The reaction Ru(tmm)(CO)3 → RuC7H6O3* (in which the surface's O-H bond parts; Ru(tmm)(CO)3 = tricarbonyl(trimethylenemethane)ruthenium) at a full inhibitor layer of (dimethylamino)trimethylsilane (bound by SiMe3(NMe2) + H* → SiC3H9* + C2H7N; 3.1 per nm²) on OH-terminated monoclinic HfO2(-111) (2.3 terminal and 2.3 bridging OH nm⁻²) (1.31 nm² periodic slab model) was studied in optB88-vdW//r2SCAN+rVV10 (remark: not checked against measurements; a higher saddle may lie on the way), where its ΔETS (vs. separated reactants) equals 3.15 eV, its reaction barrier from the adsorbed state equals 3.70 eV and its inhibitor-induced shift in transition-state energy (inhibited minus uninhibited surface, each at its best site) equals 3.36 eV. The reaction Mo(cht)(CO)3 → C10H7MoO3* + H* (by C-H scission; Mo(cht)(CO)3 = tricarbonyl(cycloheptatriene)molybdenum) at a full inhibitor layer of 3-hexyne (bound by hexyne → C6H9* + ½ H2; 3.4 per nm²) on bare W(110) (1.48 nm² cell) was studied in r2SCAN+rVV10 (remark: not checked against measurements; the top may be a constrained point on the way into the layer), where its ΔETS (vs. separated reactants) equals 2.49 eV. Within r2SCAN+rVV10, the reaction HfCl4 → HfCl3* + Cl* at a full inhibitor layer of acetylacetone (enol) (bound by Hacac → C5H7O2* + ½ H2; 3.4 per nm²) on bare TiN(100) (1.78 nm² cell) (remark: not checked against measurements; from a constrained structure, not a true saddle; the top may be a constrained point on the way into the layer) is found to have a ΔETS (vs. separated reactants) of 0.35 eV and an inhibitor-induced shift in transition-state energy (inhibited minus uninhibited surface, each at its best site) of 2.40 eV.